First-principles data

At the PET-OMat-S (machine-learned potential) level, ZnSiN₂ in R3̄m (uniaxial strain ε = +1% along [0001]) shows a volume of 8.9 Å³/atom.